DFT results

formula & symmetry & functional & E_f [eV/atom] \\
\hline
FeMn2SbO6 & R3, rhombohedral & r2SCAN+U & -1.8 \\
LiMn2P2O8 & C2, monoclinic & r2SCAN+U & -2.4 \\